When CH2CCHC on Co/Si-terminated CoSi(100) is calculated with RPBE//rev-vdW-DF2 (remark: the same calculation in rev-vdW-DF2 missed its lab check), the formation energy (against CH4(g) and H2(g)) is 6.14 eV. We ran r2SCAN+rVV10 on an isolated Ga atom on unsupported graphene with a 21.8° tilt GB made up of five- and seven-membered rings (adsorption site, 96-atom periodic sheet) and found that its work function (on the atom's side) is 3.99 eV. When the reaction Cu(acac)2(g) + 2 [AlI3]2(g) + 4 H2(g) → CuAl2(s) + 2 Al(acac)I2(g) + 8 HI(g) (acac: acetylacetonate) is calculated with RPBE//rev-vdW-DF2 (remark: this method missed its lab check, putting depositions too far uphill), the electronic reaction energy is 3.14 eV, the reaction free energy with each gas at 1 bar (200 °C) is 0.76 eV, the reaction free energy with each gas at 1 bar (300 °C) is 0.32 eV and the reaction free energy with each gas at 1 bar (400 °C) is -0.11 eV. When a 5-layer stack of MoS2 in AbA BcB CbC AcA CaC stacking (sites lettered from the bottom, anions in capitals) is calculated with optB86b-vdW (remark: not checked against measurements), the mean electrostatic potential at layer 2's atoms minus layer 1's (from the bottom) is -50.2 mV, the mean electrostatic potential at layer 3's atoms minus layer 2's (from the bottom) is 0.1 mV, the mean electrostatic potential at layer 4's atoms minus layer 3's (from the bottom) is 57.8 mV and the mean electrostatic potential at layer 5's atoms minus layer 4's (from the bottom) is -7.9 mV. We ran r2SCAN+rVV10 on an adsorbed Al monomer at a type-B step (triangular microfacet) on Cu(111) (remark: this method missed its lab check on barriers; the adatom is metastable, as it's lower once it enters or rearranges the surface) and found that its hopping barrier on the upper terrace is 0.042 eV, its hopping barrier along the step's foot is 0.305 eV, its barrier for descending the step by a hop, from its upper edge is 0.515 eV, its Ehrlich-Schwoebel barrier by a hop (descent saddle less terrace saddle) is 0.452 eV, its barrier for descending the step by exchange, from its upper edge is 0.064 eV and its Ehrlich-Schwoebel barrier by exchange (descent saddle less terrace saddle) is 0.000 eV. When a Zn atom (bonded to 4 O at 1.95 to 2.02 Å) (the lower in coupling of 2 such) in amorphous In-Zn oxide (In:Zn = 1:3) (defect-free, quenched sample 2) is calculated with HSE06 on r2SCAN geometries (remark: such values missed their lab check; a learned potential made the glass), the quadrupole coupling C_Q of ⁶⁷Zn is -15.3 MHz. We ran r2SCAN-D4/SMD//B3LYP-D4 with 12 explicit outer waters on the ligand exchange [Y(H2O)8]³⁺ + Cl⁻ → [YCl(H2O)7]²⁺ + H2O in water (remark: the same calculation in ωB97M-V/SMD missed its lab check; the method's mean absolute error on like measurements is 1.9 log units; a species may have a lower form) and found that its log10 of the binding constant at 25 °C is -1.2. When the process e⁻ + MnH(CO)2 → MnH(CO)⁻ + CO (DEA, gas phase) is calculated with ωB97M-V//ωB97X-D3(BJ) (remark: not checked against measurements; a ground state's spin is unsure; spin-contaminated), the thermochemical threshold energy at 0 K is -0.15 eV.